Computed values

When Ti₅B₆ (Cmmm, no. 65) is calculated with DFT (r2SCAN), the heat of formation is -0.96 eV atom⁻¹.

When KLiTe (P4/nmm) is calculated with DFT (r2SCAN), the heat of formation is -1.27 eV atom⁻¹.

When Ho3AlC3 (Pnma) is calculated with DFT (r2SCAN), the heat of formation is -0.48 eV atom⁻¹.

When HfTiNi₂H₆ (Amm2, no. 38) is calculated with DFT (r2SCAN), the heat of formation is -0.39 eV atom⁻¹.

We ran r2SCAN+rVV10 on ZnIn₂SnP₄ (I4̄2m, no. 121) and found that its heat of formation is -0.30 eV atom⁻¹.

We ran r2SCAN+U on CuFe₂V₃O₁₂ (P1̄, no. 2) and found that its heat of formation is -1.90 eV atom⁻¹.

When SrSiN₂ (Cmce, no. 64) is calculated with DFT (r2SCAN), the heat of formation is -1.39 eV atom⁻¹.

When Ti₄As₃ (I4̄3d, no. 220) is calculated with DFT (PBEsol), the heat of formation is -0.97 eV atom⁻¹.

We ran hybrid DFT (HSE06) on Ca₃FeRhO₆ (R3̄c, no. 167) and found that its heat of formation is -2.28 eV atom⁻¹.

We ran DFT (r2SCAN) on YAgHg₂F₈ (I422, no. 97) and found that its heat of formation is -2.48 eV atom⁻¹.

We ran DFT (r2SCAN) on AuCd-type MoIr and found that its heat of formation is -0.34 eV atom⁻¹.

When Ba₂AgScO₄ (P4/mmm, no. 123) is calculated with DFT (r2SCAN), the heat of formation is -2.71 eV atom⁻¹.

When K₂NaAlO₃ (P1̄, no. 2) is calculated with DFT (r2SCAN), the heat of formation is -2.20 eV atom⁻¹.

We ran DFT (r2SCAN) on Sc₅Sb₃S (P6₃/mcm, no. 193) and found that its heat of formation is -1.28 eV atom⁻¹.

We ran DFT (r2SCAN) on MgSnN₂ (I4̄2d, no. 122) and found that its heat of formation is -0.48 eV atom⁻¹.

We ran DFT (r2SCAN) on Zr2TlC (P63/mmc) and found that its heat of formation is -0.75 eV atom⁻¹.

We ran hybrid DFT (HSE06) on MgZnS₂ (P4̄m2, no. 115) and found that its heat of formation is -1.26 eV atom⁻¹.

When Fe3Co (P-6m2) is calculated with DFT (r2SCAN), the heat of formation is 0.15 eV atom⁻¹.

When rock-salt ScSe (Fm-3m) is calculated with r2SCAN+rVV10, the heat of formation is -1.83 eV atom⁻¹.

We ran DFT (r2SCAN) on ZrNiSi₂ (Cmcm, no. 63) and found that its heat of formation is -0.77 eV atom⁻¹.

We ran DFT (r2SCAN) on La₂SnTe (I4₁/amd, no. 141) and found that its heat of formation is -1.44 eV atom⁻¹.

When Ge₃Te₄ (R3̄m, no. 166) is calculated with rev-vdW-DF2, the heat of formation is -0.06 eV atom⁻¹.

We ran DFT (r2SCAN) on Ca3LaCr2Ti2O12 (P1) and found that its heat of formation is -3.19 eV atom⁻¹.

When Sr2CdAs2 (Cmc21) is calculated with hybrid DFT (HSE06), the heat of formation is -1.07 eV atom⁻¹.

When SnF₃ (Fm3̄m, no. 225) is calculated with DFT (r2SCAN), the heat of formation is -2.57 eV atom⁻¹.

We ran DFT (r2SCAN) on Nb₅S₄ (I4/m, no. 87) and found that its heat of formation is -1.02 eV atom⁻¹.

When Ba₃FeO₅ (Pnma, no. 62) is calculated with r2SCAN+U, the heat of formation is -2.50 eV atom⁻¹.

When VMn₂NiP₂ (Pmc2₁, no. 26) is calculated with DFT (r2SCAN), the heat of formation is -0.68 eV atom⁻¹.

We ran DFT (r2SCAN) on Fe₃Co₄Si (I4/mmm, no. 139) and found that its heat of formation is -0.30 eV atom⁻¹.

When CaPdGe₃ (I4mm, no. 107) is calculated with DFT (r2SCAN), the heat of formation is -0.50 eV atom⁻¹.

When Cr₂TiS₄ (C2/m, no. 12) is calculated with DFT (r2SCAN), the heat of formation is -1.22 eV atom⁻¹.

When GaCrF₆ (R3̄, no. 148) is calculated with r2SCAN+U, the heat of formation is -2.98 eV atom⁻¹.